Calculations on hexagonal Ba3 O26 Si4 Ta6 (P-62m) with r2SCAN yield a calculated band-gap energy of 3.6 eV.
Calculations on monoclinic Ba2 O7 Ra2 (P2/m) with HSE06 yield a calculated band-gap energy of 3.7 eV.
As measured, BAs (F-43m) has a band gap of 1.82 eV (zincblende). With HSE06, we obtain for cubic boron arsenide (F-43m) a calculated band-gap energy of 1.8 eV.
In experiments on ZnTiO3 (R-3), the band gap is 3.1 eV. Calculations on ilmenite-type zinc metatitanate (R-3) with HSE06 yield a calculated band-gap energy of 4.8 eV.